Simulation summary

Calculations on Lu on Hf's site next to W on Hf's site in monoclinic HfO2 [P21/c] (charge +1) with DFT (r2SCAN) (remark: such values missed their lab check) yield an O 1s binding energy shift from the defect-free crystal in the initial-state approximation, for one atom 3.1 Å from the defect centre (lower value of 2 site types at this distance) of 0.08 eV, an initial-state ΔE<sub>B</sub>(O 1s) w.r.t. perfect crystal (one atom at r = 3.1 Å from defect center, higher-valued of 2 site types at this r) of 0.69 eV, an initial-state O 1s core-level shift ΔE<sub>B</sub> with respect to the perfect crystal for the atom at 3.3 Å from the defect centre of 0.88 eV, an initial-state O 1s core-level shift ΔE<sub>B</sub> with respect to the perfect crystal for the atom at 3.4 Å from the defect centre of -0.05 eV, an initial-state O 1s core-level shift ΔE<sub>B</sub> with respect to the perfect crystal for the atom at 3.7 Å from the defect centre of 0.70 eV and an initial-state O 1s core-level shift ΔE<sub>B</sub> with respect to the perfect crystal for the atom at 3.9 Å from the defect centre of -0.07 eV. Calculations on a Ta dopant on a Hf site paired with a Si dopant on a Hf site (Ta<sub>Hf</sub>–Si<sub>Hf</sub>) in ordered Hf<sub>0.5</sub>Zr<sub>0.5</sub>O<sub>2</sub> [#7] (polar o-phase, (001) planes stacked Hf/Zr/Hf/Zr, q = +1) with DFT (r2SCAN) (remark: such values missed their lab check) yield an initial-state ΔE<sub>B</sub>(O 1s) w.r.t. perfect crystal (one atom at r = 2.9 Å from defect center, higher-valued of 2 site types at this r) of 0.64 eV, an O 1s binding energy shift from the defect-free crystal in the initial-state approximation, for one atom 3.2 Å from the defect centre (lower value of 2 site types at this distance) of 0.25 eV, an initial-state ΔE<sub>B</sub>(O 1s) w.r.t. perfect crystal (one atom at r = 3.2 Å from defect center, higher-valued of 2 site types at this r) of 0.40 eV, an initial-state O 1s core-level shift ΔE<sub>B</sub> with respect to the perfect crystal for the atom at 3.4 Å from the defect centre of 0.01 eV, an initial-state O 1s core-level shift ΔE<sub>B</sub> with respect to the perfect crystal for the atom at 3.7 Å from the defect centre of 0.59 eV and an initial-state O 1s core-level shift ΔE<sub>B</sub> with respect to the perfect crystal for the atom at 3.9 Å from the defect centre of 0.53 eV. Calculations on an Y monovacancy paired with a Hf dopant on an Y site (V<sub>Y</sub>–Hf<sub>Y</sub>) in cubic Y<sub>2</sub>O<sub>3</sub> [#206] (net charge -2, on 6-fold Y (Y–O distance 2.28 Å) and 6-fold Y (Y–O distances 2.25 to 2.33 Å) sites) with DFT (r2SCAN) (remark: such values missed their lab check) yield an initial-state O 1s core-level shift ΔE<sub>B</sub> with respect to the perfect crystal for the atom at 1.5 Å from the defect centre of -0.78 eV, an initial-state O 1s core-level shift ΔE<sub>B</sub> with respect to the perfect crystal for the atom at 1.6 Å from the defect centre of -0.66 eV, an O 1s binding energy shift from the defect-free crystal in the initial-state approximation, for one atom 2.9 Å from the defect centre (lower value of 2 site types at this distance) of -0.34 eV, an initial-state ΔE<sub>B</sub>(O 1s) w.r.t. perfect crystal (one atom at r = 2.9 Å from defect center, higher-valued of 2 site types at this r) of -0.22 eV, an initial-state O 1s core-level shift ΔE<sub>B</sub> with respect to the perfect crystal for the atom at 3.0 Å from the defect centre of -1.21 eV and an initial-state O 1s core-level shift ΔE<sub>B</sub> with respect to the perfect crystal for the atom at 3.2 Å from the defect centre of -0.29 eV.